Computed values

Crystal & Symmetry & Theory & Result \\
\hline
BaTiNb$_{2}$O$_{8}$ & C2/m, no. 12 & PBEsol & static permittivity 18.7 \\
BaZrAs$_{2}$O$_{8}$ & C2/m, no. 12 & MACE-MPA-0 (machine-learned potential) & volume 17.0 Å³/atom \\
Cd$_{2}$Pb$_{3}$S$_{3}$Se$_{2}$ & Imm2, no. 44 & HSE06 & calculated smallest direct gap 1.617 eV; hole mass (harmonic mean over directions) 1.616 m_e \\
Hf$_{2}$Mn & I4/mmm, no. 139 & HSE06 & calculated band gap 0.00 eV \\